First-principles data

r²SCAN+U ΔSCF, scaled to measurement predicts that AlLa₂LuO₁₀Si₂ (P1̄) (remark: in a strongly distorted host) has an E_em(Ce³⁺, 5d → 4f) of 3.52 eV.